## gaseous HfCl3(NHMe), name: trichloro(methylamido)hafnium
binary-encounter-Bethe (BEB) theory on G0W0 levels//ωB97X-D3(BJ) results
remark: not checked against measurements
total EI cross section (70 eV): 19.7 Å²
total EI cross section (100 eV): 19.0 Å²
total EI cross section (200 eV): 14.8 Å²
total EI cross section (500 eV): 8.57 Å²
total EI cross section (1000 eV): 5.16 Å²

## BN [F-43m], lattice N atom given an initial recoil energy, bonded to 4 B, 184-atom cell at 0 K, kicked along [0.75 0.4 1], 54° from pointing at a bonded neighbour, on a line that passes 0.9 Å from the N atom 2.4 Å ahead, one trajectory after a recoil of 32.6 eV
RPBE on r2SCAN geometries results
remark: not checked against measurements
trajectory's peak potential energy above that of the defect-free crystal: 25.77 eV

## zinc-blende GaAs [F-43m], Cu on Ga's site next to Si on Ga's site, charge -1, Cs symmetry, local vibrational mode: the 3rd highest of 3
PBEsol at r2SCAN's lattice results
ω_harm (64-site cell, 1 k-point): 352 cm-1

## m-HfO2, defect pair of a lanthanum-on-hafnium substitution and a lanthanum-on-hafnium substitution, charge -1, spin 1/2, about C1 symmetry
r2SCAN on HSE06 geometries results
remark: this charge is never the stable one
sum of Hf atomic spin populations: -0.03 electrons
sum of La atomic spin populations: 0.01 electrons
sum of O atomic spin populations: 1.02 electrons

## SiHI* → SiI* + H* on the Si/Ti-terminated C54-TiSi2(131) surface (lattice parameters a < b < c)
harmonic transition-state theory on r2SCAN+rVV10//rev-vdW-DF2 results
remark: the same calculation in rev-vdW-DF2 missed its lab check on barriers
200 °C forward rate constant, log10(k/s⁻¹): 9.1
300 °C forward rate constant, log10(k/s⁻¹): 9.8
400 °C forward rate constant, log10(k/s⁻¹): 10.3
300 °C reverse rate constant per site at unit coverages, log10(k/s⁻¹): 10.1

## alpha-As2Se3, chromium-on-arsenic substitution, on the 4e site with 3 Se neighbours at a mean 2.42 Å
r2SCAN+rVV10 results
remark: this charge state isn't settled
Bader charge on Cr for defect charge state q = +1: 1.20 e

## wurtzite AlN [P6_3mc], defect pair of an aluminum vacancy defect and a germanium-on-aluminum substitution, charge +1, spin 3/2, about Cs symmetry, nucleus: Ge with 4 N at 1.81 to 1.89 Å, part of the defect, 3.75 Å from the atom with the most spin
DD-PBE0 on HSE06 geometries results
C_Q(⁷³Ge): 26.2 MHz
site spin magnetisation (Voronoi-cell integration): -0.001 electrons

## Ga_Al substitutional defect near the Al2O3/Al0.25Ga0.75N(0001) interface, 1.7 Å into the amorphous Al2O3 from interface 1, the Ga face, (0001), of Al0.25Ga0.75N against Al2O3, at a site bonded to 5 O
HSE06 results
remark: one site in one model; this method missed its lab check
effective Hubbard correlation energy U of the defect at charge -1: -1.07 eV

## W(110) surface, no adsorbates or surface termination groups, reaction Cu(acac)2 → Cu(acac)* + acac* (dissociative adsorption), 1.13 nm² cell
RPBE//r2SCAN+rVV10 results
remark: r2SCAN+rVV10 missed its lab check on barriers; a higher saddle may lie on the way; a lower path may exist; crowded by its periodic images; other bonds change too; the saddle covers only a later part of the step; the saddle covers only part of the step
reverse activation barrier E_a(rev): 1.33 eV

## amorphous Ta3N5, reaction Ta-N + H2S → Ta-SH + H-N of one molecule with one Ta-N bond, mean over 2 typical bonds
PBE0-D3(BJ) on r2SCAN+rVV10 geometries results
remark: the same calculation in r2SCAN+rVV10 missed its lab check on reaction energies; a learned potential made the glass; the search is unsure in glasses with a metal; many such bonds gave no path; at some sites the attacked bond doesn't fully break; at some sites it includes a lasting rearrangement of the glass
net reaction energy E_rxn (reference: molecule in vacuum and empty glass matrix, negative values favorable): 0.24 eV

## heterobilayer of HfSSe over GaSe, AbbA CbA stacked, with the HfSSe layer's Se, Hf and S planes in that order going up, sites lettered from the bottom, anions in capitals, strained to a common lattice
HSE06-D3(BJ) on r2SCAN+rVV10 geometries results
remark: not checked against measurements
out-of-plane potential difference (top minus bottom, in vacuum): 36.4 mV

## a parallel bilayer of CdI2-type ZnBr2 on ZrS2 with its upper layer shifted 7/12 of the cell's long diagonal from AbC CaB stacking, sites lettered from the bottom, anions in capitals, strained to a common lattice, AbC AbC is at 1/3
r2SCAN+rVV10 results
remark: not checked against measurements
bilayer energy minus that of the AbC AbC stacking sequence: 13.87 meV per unit cell
perpendicular distance between facing atomic planes of neighbouring layers: 3.258 Å
out-of-plane potential difference (top minus bottom, in vacuum): 65.9 mV

## ZrN [Fm-3m], randomly distributed substitutional S on N sites, 12.0 per 100 lattice sites, or 24% of the N sites
LDA on PBEsol geometries results
DOS at E_F: 0.37 states/(eV atom)

## intermediate of the gas-phase ligand exchange Mo(CH2CHCH2)Cp(CO)2 + TiCl4 → MoCpCl(CO)2 + Ti(CH2CHCH2)Cl3, singlet, with both the old and the new bonds
ωB97X-D3(BJ) results
r(Ti–C) for the bond made in the reaction: 2.16 Å
bond order (Mayer) of the Ti–C bond formed on going from reactants to products: 1.02

## atomic hydrogen on η2-CuAl(001) with Al/Cu termination, b < c < a axis convention, 1.23 nm² cell
optB88-vdW//rev-vdW-DF2 results
remark: not checked against measurements
average formation energy per adsorbed species at 0.8 per square nanometre, relative to H2 in the gas phase: -0.26 eV
average formation energy per adsorbed species at 4.1 per square nanometre, relative to H2 in the gas phase: -0.09 eV
average formation energy per adsorbed species at 6.5 per square nanometre, relative to H2 in the gas phase: -0.05 eV
average formation energy per adsorbed species at 8.1 per square nanometre, relative to H2 in the gas phase: -0.03 eV

## Ru(0001) with one hcp-bound O atom per four top-layer Ru atoms (2×2 periodicity), Cl atom (bonded to Ta; one of 2 alike) of intact adsorbed TaCl5, coverage 0.99 per nm²
r2SCAN ΔSCF on r2SCAN+rVV10 geometries results
remark: not checked against measurements
ΔE_B(Cl 2p3/2) + Φ(adsorbate-free surface), relative to the average over 5 Cl bonded to Ta in gaseous TaCl5: -2.86 eV
initial-state part of the Cl 2p3/2 shift (relative to Cl bonded to Ta in gaseous TaCl5, a mean over 5 such atoms, after adding the adsorbate-free surface's work function): -0.83 eV
final-state (screening) part of the Cl 2p3/2 shift (relative to Cl bonded to Ta in gaseous TaCl5, a mean over 5 such atoms, after adding the adsorbate-free surface's work function): -2.03 eV

## protonolysis reaction Sn(OH)3Cl(g) + H2O(g) → Sn(OH)4(g) + HCl(g)
transition-state theory with Eckart tunneling on PW6B95-D3(BJ)//ωB97X-D3(BJ) results
remark: the same calculation in ωB97M-V missed its lab check on rates
log10(k_∞/cm³ molecule⁻¹ s⁻¹) at 100 °C: -20.4
log10(k_∞/cm³ molecule⁻¹ s⁻¹) at 200 °C: -19.1
log10(k_∞/cm³ molecule⁻¹ s⁻¹) at 300 °C: -18.3
log10(k_∞/cm³ molecule⁻¹ s⁻¹) at 400 °C: -17.6

## interstitial C near the interface of nitrided SiO2 on 4H-SiC(11-20), 0.1 Å into the amorphous SiO2 from interface 2, bonded to 1 H + 1 N + 1 Si at charge +2, bonded to 1 O + 2 Si at charge -2
TASK results
remark: one site in one model; one charge is only metastable; includes a wider rearrangement of the stack; its rebonding leaves an atom further out short of a bond; the defect moves or rebonds away from this site; not converged with the cell's size; the same calculation in HSE06 missed its lab check
0/-2 CTL referenced to the 4H-SiC VBM: 3.14 eV

## O_i in the interfacial region of SiO2 on Si(110), 1.2 Å into the Si from interface 2, bonded to 2 Si at charge 0, bonded to 2 Si at charge -2
HISS results
remark: one site in one model; a metastable level in HSE06; its rebonding leaves an atom further out short of a bond; a charge may be bound only by the small cell; the same calculation in HSE06 missed its lab check
trap energy E_T − E_V for the -1/-2 transition, referenced to the Si valence band: 1.31 eV

## alpha-quartz SiO2 [P3_221], defect pair of a phosphorus-on-silicon substitution and a magnesium-on-silicon substitution, net spin 0 μB at charge +1 and 1 μB at charge 0, in a metastable form at charge 0
HSE06 results
remark: it has rearranged away from the named sites; a lower electronic state was found; such energies were too low in their lab check
vertical PL energy, conduction band electron captured by the defect at q = +1: 1.06 eV
E_opt (vertical), hole photoionization to the valence band from charge +1: 6.76 eV

## isolated Al2O3(001) slab of 4 cation layers built from the θ phase (C2/m), indexed on a 11.8 × 2.9 × 5.6 Å cell, bare
HSE06 on r2SCAN+rVV10 geometries results
remark: not checked against measurements; it may have no barrier to the lower form; only metastable; the k-mesh can miss a band edge
E_vac − E_VBM at the surface with the higher E_vac: 9.47 eV
ionization energy of the surface with the lower vacuum level: 7.04 eV
electron affinity (E_vac − E_C), higher-E_vac face: 5.47 eV
electron affinity χ at the face with the lower vacuum level: 3.05 eV
calculated electronic band gap (counting any surface states): 3.99 eV

## Si(SiH3)3-SiH3 + HF + H3O⁺ (aqueous Si–Si cleavage, Si cluster model), 3 further explicit waters, etchant at 1 mol/L, its parts already together, an alternative to the lowest path found, dissociative path
PBE0-D3(BJ)/SMD//B3LYP-D4 results
remark: this method missed its lab check
Δ‡G at 25 °C (greatest increase from the reactants or any preceding local minimum): 193.3 kJ mol⁻¹

## amorphous InGaO_x (In/Ga = 1/1), O atom (neighbours Ga at 1.90 Å (which has 4 O), Ga at 1.94 Å (4 O), Ga at 2.03 Å (6 O), In at 2.38 Å (6 O); 3.9 Å from the defect) at an O vacancy (charge +2; the missing O was bonded to 3 Ga; nearest metals Ga at 2.2 Å, Ga at 2.2 Å, Ga at 2.8 Å, Ga at 2.9 Å and Ga at 3.5 Å)
r2SCAN results
remark: such values missed their lab check; a learned potential made the glass
oxygen-17 quadrupolar coupling C_Q: 3.32 MHz
electric field gradient asymmetry parameter: 0.49

## Ni_2/4H-SiC(0001) with each topmost Si atom capped by one H, lowest form found, including any reaction with the surface
r2SCAN+rVV10 results
remark: it reacts with the surface, and a lower structure may well be missing
shortest Ni-Ni distance in the cluster: 2.52 Å
shortest interatomic distance to H in the surface: 1.62 Å
q_B(cluster): 0.06 e
net Hirshfeld spin moment of the cluster: 0.0 μ_B
metal–support adhesion energy of the whole cluster, with the free cluster held in its adsorbed shape (positive if bound): 4.67 eV